DFT results

Calculations on (ethylcyclopentadienyl)(pyrrolyl)ruthenium adsorbed on a full inhibitor layer of (dimethylamino)trimethylsilane (bound by SiMe3(NMe2) + H* → SiC3H9* + C2H7N; 0.7 per nm²) on methylated a-SiO2 (SiOCH model) with 2.8 Si-CH3 and 1.4 OH per nm² (1.45 nm² of surface per supercell) with transition-state theory on rev-vdW-DF2//r²SCAN+rVV10 (remark: not checked against measurements; one patch of a glass that a learned potential made; the slab may have a lower form; with estimated vibrations) yield a lg(k_des/s⁻¹), molecular desorption, T = 150 °C of 12.0.